Calculations on ScPt2Al4 (space group Pnma) with DFT-r2SCAN yield a maximum ρλ over the transport axes of 47.6 ×10⁻¹⁶ Ω m².
With r2SCAN+rVV10, we obtain for Sr7Sb3N2 (space group I4/mmm) a maximum ρλ over the transport axes of 224 ×10⁻¹⁶ Ω m².
Calculations on MgHfB4 (space group P6/mmm) with DFT-r2SCAN yield a maximum ρλ over the transport axes of 21.0 ×10⁻¹⁶ Ω m².
Calculations on Pd3Pt3Au2 (space group C2/m) with DFT-r2SCAN yield a maximum ρλ over the transport axes of 9.72 ×10⁻¹⁶ Ω m² and a spin polarization P of the electric current of 4 %.
Calculations on YPt2Cu3 (space group Imm2) with DFT-r2SCAN yield a maximum ρλ over the transport axes of 32.1 ×10⁻¹⁶ Ω m².
Calculations on V4Mn3Ga (space group Pmmm) with DFT-r2SCAN yield a maximum ρλ over the transport axes of 19.7 ×10⁻¹⁶ Ω m² and a spin polarization P of the electric current of -55 %.
With DFT-r2SCAN, we obtain for Ca3PdPt (space group P2_1/c) a maximum ρλ over the transport axes of 46.4 ×10⁻¹⁶ Ω m².
Calculations on Hf8NiIr3 (space group C222) with DFT-r2SCAN yield a maximum ρλ over the transport axes of 21.5 ×10⁻¹⁶ Ω m².
With DFT-r2SCAN, we obtain for YSc5In3 (space group P6_3/mcm) a maximum ρλ over the transport axes of 31.1 ×10⁻¹⁶ Ω m² and a spin polarization P of the electric current of 39 %.
With DFT-r2SCAN, we obtain for BaZnAl2 (space group R3m) a maximum ρλ over the transport axes of 30.0 ×10⁻¹⁶ Ω m².
With DFT-r2SCAN, we obtain for YRhSi3 (space group Cmmm) a maximum ρλ over the transport axes of 28.3 ×10⁻¹⁶ Ω m².
With r2SCAN+U, we obtain for Tl2AgCuF8 (space group P-1) a maximum ρλ over the transport axes of 255 ×10⁻¹⁶ Ω m².